Simulation summary

tetragonal (P42/nmc) Hf0.5Zr0.5O2 with Pr on 18.8% of the cation sites and compensating vacancies on 4.69% of the O sites, stress-free, one quasi-random Hf13Zr13Pr6O61 cell; LDA (remark: the same calculation in r2SCAN+rVV10 missed its lab check; the tetragonal cell is distorted, and is tetragonal only on average; the cell is held, and may deform if free; nearer to cubic than to tetragonal); mean static permittivity (at fixed strain) 27.3; lowest principal static permittivity (at fixed strain) 24.7; middle principal static permittivity (at fixed strain) 27.2; highest principal static permittivity (at fixed strain) 29.9
reaction Ti(CH3)2Cp2* → Ti(CH2)(CH3)Cp2* + H* on Si-terminated C54-TiSi2(111) precovered with 8.8 Cl per nm², supercell area of 1.82 nm²; optB88-vdW//rev-vdW-DF2 (remark: the same calculation in rev-vdW-DF2 missed its lab check on clean surfaces' barriers; the barrier may be far too high, as the path may not begin at the reactant's lowest pose; the surface itself rearranges; counts from the reactant's rearranged layer; the top may be too high, as its layer is in a higher form than the reactant's; may include a further rebuilding of the surface; only an estimate, as no saddle converged); energy of the transition state relative to the gas-phase reactant 2.09 eV
θ-Al2O3 (C2/m), Hf on Al's site next to a vacancy of Al, charge +1, spin 3/2, on the Al site with 4 O at a mean 1.77 Å and the Al site with 4 O at a mean 1.77 Å, about Cs symmetry, nucleus: O with 2 Al at 1.80 to 1.89 Å, with the most spin, mean of 2 alike; HSE06 (remark: the ground state is unsure); isotropic ¹⁷O hyperfine coupling a -17.5 MHz; axial ¹⁷O hyperfine coupling b (A∥ = a + 2b) -42.4 MHz; quadrupole coupling eQVzz/h of ¹⁷O -14.2 MHz; field-gradient asymmetry η 0.39; net spin on the atom (in its Voronoi cell) 0.836 electrons; net s spin on the atom (in its PAW sphere) 0.013 electrons
OsAl (Pm-3m), suspended (100)-oriented film, 3.15 nm in thickness,, 21-layer slab, Al-terminated on both sides; PBEsol + non-self-consistent spin-orbit coupling on rescaled r²SCAN geometries; density of states at the Fermi level 0.541 states/(eV atom)
Ga2O3 with an amorphous structure, O atom (bonded to 3 Ga; 3.84 Å from the defect) at interstitial H (charge +1; as a hydroxyl; nearest metals Ga at 2.4 Å, Ga at 2.4 Å, Ga at 2.8 Å, Ga at 3.0 Å and Ga at 3.3 Å); r2SCAN (remark: such values missed their lab check; a learned potential made the glass); quadrupole coupling C_Q of ¹⁷O 5.58 MHz; field-gradient asymmetry η 0.22
baddeleyite-type HfO2, Sn_{Hf}–Mg_{Hf}, charge -1, spin 1/2, about C1 symmetry, nucleus: Sn with 7 O at 2.04 to 2.36 Å, part of the defect, 2.21 Å from the atom with the most spin; r²SCAN on HSE06 geometries (remark: this charge is never the stable one); net spin on the atom (in its Voronoi cell) -0.006 electrons
reaction Al(CH3)2Cl* → Al(CH3)Cl* + CH3* on Al-terminated RuAl(100) precovered with 2.5 Me-amd per nm², 1.61 nm² cell, Me-amd: N,N'-dimethylacetamidinate; harmonic transition-state theory on optB88-vdW//rev-vdW-DF2 (remark: the same calculation in rev-vdW-DF2 missed its lab check on clean surfaces' barriers; the layer rearranges into a higher form than its reference, and a lower one may exist; may be too fast, as any rise to the separated fragments isn't counted); log10 of the forward rate constant in s⁻¹ (200 °C) 4.3; log10 of the forward rate constant in s⁻¹ (300 °C) 5.9; log10 of the forward rate constant in s⁻¹ (400 °C) 6.9
amorphous-phase La2Si2O7, reaction Si-O + HF → Si-F + H-O of one molecule with one Si-O bond, one bond chosen as representative, 1.66 Å long, coordination 4 O at the attacked Si and 2 Si at the leaving O, angle at that O 118°; rev-vdW-DF2 on r²SCAN+rVV10 geometries (remark: barely checked against measurements; a learned potential made the glass; other bonds change too; probably about 0.2 eV too low, to judge by coupled cluster on molecules; the search is unsure in glasses with a metal; the highest of 2 saddles; the attacked bond doesn't fully break); transition-state energy (relative to the free gas and the empty glass) 0.64 eV
(111) facet of SrF2, reaction Sr(CH3COO)* + F* → Sr vacancy + SrF(CH3COO)(g) at a top Sr atom (originally bonded to 7 F), 1.29 nm² supercell; HSE06-D3(BJ)//r²SCAN+rVV10 (remark: not checked against measurements); desorption energy of the etch product 6.16 eV
Ti2AlC (P63/mmc), vacancy-mediated iron diffusion, substitutional on the Al site, paired with V_Al; r2SCAN; magnetic moment of Fe (at the transition state) 2.80 μB; relaxation volume (at the transition state) -0.5 Å³; shortest Fe-Al distance (at the transition state) 2.76 Å; shortest Fe-Ti distance (at the transition state) 2.77 Å
amorphous In2O3, O atom (of a hydroxyl; neighbours In at 2.19 Å (which has 5 O), In at 2.31 Å (6 O), In at 2.47 Å (5 O); H at 0.974 Å; 0.97 Å from the defect) at interstitial H (charge +1; as a hydroxyl; nearest metals In at 2.6 Å, In at 2.7 Å, In at 3.1 Å, In at 3.3 Å and In at 3.4 Å); r²SCAN ΔSCF (remark: a learned potential made the glass; includes a lasting rearrangement of the glass; without the cell's charged background, about 0.2 eV higher per unit of positive charge); core-level O 1s binding-energy shift (relative to its element's mean in the defect-free film) 1.19 eV
hydroxylated hexagonal La2O3(0001) (10.0 OH nm⁻²), reaction OH* + aniline → NHPh* + H2O (surface group's replacement), 1.20 nm² supercell; r²SCAN+rVV10 (remark: the saddle covers only part of the step; the saddle may be that of another motion); zero-point correction to the transition-state energy (relative to the separated reactants) -0.03 eV
extra Y atom in H-free amorphous silicon oxycarbide with 9% C, averaged over the lowest-energy site in each cell; PBEsol on r²SCAN geometries (remark: not checked against measurements; the glass is a bond-switching model); transition level above valence band (+1/0) 3.52 eV
ZrO2:(Si,Sn) in the polar Pca2₁ phase, on 3.12% and 3.12% of cation sites respectively, zero pressure, one Zr30SiSnO64 SQS; PBEsol (remark: not checked against measurements); lattice constant a 5.275 Å; lattice constant b 5.035 Å; lattice constant c 5.059 Å
HfO2:(Sc,P) in the polar Pca2₁ phase, on 3.12% and 3.12% of cation sites respectively, no applied stress, random alloy modelled by one Hf30ScPO64 SQS, single-domain, axis convention: 1 the longest axis, 3 parallel to P on the fluorite-referenced branch; r2SCAN (remark: not checked against measurements); elastic constant C11 338 GPa; elastic constant C22 379 GPa; elastic constant C33 378 GPa; elastic constant C23 132 GPa; elastic constant C13 104 GPa; elastic constant C12 128 GPa
near-interface O vacancy complexed with 2 H atoms at Si4O5N2/Si(001), Si side of interface 2, d = 0.6 Å; HSE06 (remark: one site in one model); net spin moment (charge state +1) 1 μB; largest Hirshfeld spin of one atom, on Si (charge state +1) 0.31 μB
InGaZnO4 with an amorphous structure, Ga atom (bonded to 4 O; 2.72 Å from the defect) at an O vacancy (charge +2; the missing O was bonded to 1 In and 2 Zn; nearest metals Zn at 2.0 Å, In at 2.2 Å, Zn at 2.4 Å, Ga at 2.7 Å and Ga at 2.7 Å); LAK on r²SCAN geometries (remark: such values missed their lab check; a learned potential made the glass; the sign means little, as η is near 1); quadrupole coupling C_Q of ⁷¹Ga 14.9 MHz
amorphous oxide of In and Zn in the atomic ratio 5:1, In atom (bonded to 5 O; 2.35 Å from the defect) at an O vacancy (charge +2; the missing O was bonded to 3 In; nearest metals In at 2.3 Å, In at 2.5 Å, In at 2.8 Å, In at 3.2 Å and In at 3.2 Å); LAK on r²SCAN geometries (remark: such values missed their lab check, which had only other elements; a learned potential made the glass); quadrupole coupling C_Q of ¹¹⁵In -229 MHz
aqueous cleavage of the Si-O bond of Si(OH)3-OC(O)CH3 (a cluster model of deposited SiO2) by water (helped by H3PO4), with 3 extra explicit water molecules and 1 M etchant, via an associative route; r²SCAN-D4/SMD//B3LYP-D4 (remark: this method missed its lab check); Gibbs energy barrier at 25 °C (largest rise from the reactants or any minimum reached first) 35.7 kJ/mol; log10 of the Eyring rate per bond in s⁻¹ (25 °C, 1 mol/L of etchant) 6.5
Cl on N's site beside Cl on N's site in free-standing monolayer h-BN; rev-vdW-DF2 (remark: the same atoms are lower as another defect; such values missed their lab check); transition level above valence band (0/-1) 3.81 eV; transition level relative to the vacuum level (0/-1) -2.17 eV
gas-phase insertion Si(CH3)3(N(CH3)2) + GeH2 → CH3GeH2Si(CH3)2N(CH3)CH3; transition-state theory with Eckart tunneling on ωB97M-V//ωB97X-D3(BJ) (remark: this method missed its lab check on rates; may be far slower at low pressure); log10 of the rate constant in cm³ molecule⁻¹ s⁻¹ (100 °C, high-pressure limit) -23.8; log10 of the rate constant in cm³ molecule⁻¹ s⁻¹ (200 °C, high-pressure limit) -22.0; log10 of the rate constant in cm³ molecule⁻¹ s⁻¹ (300 °C, high-pressure limit) -20.8; log10 of the rate constant in cm³ molecule⁻¹ s⁻¹ (400 °C, high-pressure limit) -19.9
interstitial Zn near the interface of amorphous Al2O3 on amorphous InGa3Zn2O8, 4.8 Å into the amorphous Al2O3 from interface 2, bonded to 4 O at charge +2; HISS (remark: one site in one model; shallow levels aren't counted); stable charge across the gap of amorphous InGa3Zn2O8 2 e
HfO2/SiO2 on Si0.75Ge0.25(001) strained to Si, Si atom (bonded to 1 H at 1.49 Å, 2 Si at 2.35 Å and 1 Ge at 2.40 Å; bonded to the added H; 1.5 Å into the Si0.75Ge0.25 from the Si0.75Ge0.25/SiO2 interface at the channel's upper face) at a Si vacancy with added H (charge -1; 2.6 Å into the Si0.75Ge0.25 from the Si0.75Ge0.25/SiO2 interface at the channel's upper face) in a stack; HSE06 ΔSCF (remark: atoms' shifts narrowly missed their lab check; one small model of the interface; the alloy is an ordered stand-in; the frozen core made Si's shifts 12% too large in test molecules); core-level Si 2p binding-energy shift (relative to the same atom without the defect) -0.32 eV
first transition state for Si–O bond cleavage in Si(OH)F2-OSiH3 (SiO2 cluster model) by HF in water, 2 further explicit waters, etchant at 1 mol/L, associative path; at this point: Si-F forms and H transfer; B3LYP-D4/C-PCM; Si-O distance (bond to the leaving group) 1.613 Å; magnitude of the imaginary frequency 229 cm-1; Si-F distance (forming bond) 2.244 Å; angle between the forming bond and the bond to the leaving group 83 degrees
α-cristobalite SiO2(101) slab bearing 4.9 single silanols (≡Si-OH) per square nanometer of surface, band of the rock of CH3 bonded to C (mixed with the rock of CH2 bonded to C and Ru; the higher in wavenumber of 2 such; one mode per cell) at the reacting site after the step O-H* + Ru(EtCp)(dmpd) → O-Ru(dmpd)* + EtCpH (dmpd = 2,4-dimethylpentadienyl), 1.6 nm² surface cell; rev-vdW-DF2 (remark: such values missed their lab check in r2SCAN+rVV10; the product may have lower forms); harmonic wavenumber 1049 cm-1
pristine (110) face of NiAl, ordered monolayer of the carboxylic acid C11H5F17O2 (R-COOH → RCOO* + ½ H2, R = 1H,1H,2H,2H-perfluorodecyl), coverage 2.47 molecules nm⁻², 2 per surface cell; rev-vdW-DF2 (remark: this kind of calculation missed its lab check; such changes were mostly too negative); change in work function on coating -0.26 eV
amorphous oxide of In and Ga in the atomic ratio 1:1, O atom (of a hydroxyl; neighbours Ga at 1.98 Å (which has 5 O), In at 2.03 Å (4 O); H at 0.990 Å; 0.99 Å from the defect) at interstitial H (charge +1; as a hydroxyl; nearest metals In at 2.4 Å, Ga at 2.4 Å, Ga at 2.5 Å, In at 2.6 Å and In at 3.8 Å); r2SCAN (remark: not checked against measurements; a learned potential made the glass; without the cell's charged background, about 0.2 eV higher per unit of positive charge; with the core hole its sign may differ); initial-state O 1s binding-energy shift (relative to its element's mean in the defect-free film) 0.98 eV; initial-state O 1s binding-energy shift (relative to the same atom without the defect) 0.83 eV
the aqueous conversion of [TiO(H3SiO4)2(OH)2]²⁻ (distorted square pyramidal, singlet, ligand bound by 2 O, protonated at O ×6) to [TiO(H2SiO4)(H3SiO4)(OH)]²⁻ (tetrahedral, singlet, ligand bound by 2 O, protonated at O ×5), balanced by liquid water; ligand, in any protonation state: silicate; r²SCAN-D4/SMD//B3LYP-D4 with no outer waters (remark: not checked against measurements); standard Gibbs energy change at 25 °C -3.1 kJ/mol
clean m-ZrO2(-111), Cl atom (bonded to Si, and to Zr of the surface; one of 2 alike) of intact adsorbed SiCl4, adsorption density 0.75 nm⁻²; HSE06 ΔSCF on r²SCAN+rVV10 geometries (remark: its lab check passed, but had no case like this; at best metastable, as a reacted form is lower); core-level Cl 2p3/2 binding energy (from the vacuum level of the adsorbate-free surface, calibrated to one measured line) 204.28 eV
Si(100)-2×1 fully terminated by H–Si–Si–H dimers, reaction Si-H* + Ta(OEt)5 → Si-Ta(OEt)4* + EtOH (ligand exchange on a hydrogen-ended surface), cell area 1.18 nm²; r²SCAN+rVV10 (remark: not checked against measurements; crowded by its periodic images); activation barrier (from the adsorbed state) 1.02 eV; transition-state energy (relative to the separated reactants) 0.20 eV; reverse barrier (from the adsorbed products) 0.41 eV
monoclinic (P21/c) Hf0.25Zr0.75O2 with Si on 3.12% of the cation sites, stress-free, one quasi-random Zr24Hf7SiO64 cell; r²SCAN+rVV10; mean Bader charge of Si 3.29 e; mean Bader charge of Zr 2.68 e; mean Bader charge of Hf 2.73 e; mean Bader charge of O -1.36 e
Al3Zr (I4/mmm), freestanding NW (wire axis ∥ [100], D = 0.94 nm), Strukturbericht D0₂₃, 16 atoms per translational repeat, stoichiometry Al12Zr4, at 300 K, longitudinal current, atom-resolved via sphere projection; r2SCAN (remark: magnetic here, unlike the bulk, perhaps spuriously; its moments gain little, and may vanish with more k-points); share of the ballistic conductance (on the undercoordinated atoms) 99.0 %